Simulation summary

| Formula | Space group | Case | Functional | Remark | Surface energy per unit area [J/m2] | experiment |
|---|---|---|---|---|---|---|
| beta-gallium oxide | C2/m, #12 | (100) facet, t_film = 17.7 Å | DFT-LDA | - | 0.75 | - |
| rock-salt manganese(II) oxide | - | (001) facet, t_film = 17.4 Å | WC | not the ground state; doubtful: it includes the strain energy of another functional's geometry | 0.62 | - |
| orthorhombic titanium dioxide (TiO₂) | Pnma, #62 | (001) facet, t_film = 4.5 Å | DFT (PBEsol) | - | 0.80 | TiO2 (rutile, P42/mnm): mean surface energy = 2.2 J/m² (calorimetry) |
| orthorhombic GeSiO₄ | Cmmm, #65 | (010) facet, t_film = 9.2 Å | PBE+D3(BJ) | doubtful: it includes the strain energy of another functional's geometry | 1.42 | - |
| monoclinic CdBiO₂Br | P2₁/m, #11 | (010) facet, t_film = 4.2 Å | PET-OMAD-S (machine-learned potential) | - | 0.41 | - |
| orthorhombic Hf₃C₂N | Immm, #71 | (001) facet, t_film = 9.7 Å | DFT (PBE) | doubtful: it includes the strain energy of another functional's geometry | 4.13 | - |
| monoclinic LaBa₂TaO₆ | C2/m, #12 | (010) facet, t_film = 12.1 Å | PW91 | doubtful: it includes the strain energy of another functional's geometry | 1.08 | - |
| AlN | F-43m | (110) surface, 7.7 Å film | PET-OMat-S (machine-learned potential) | - | 2.29 | - |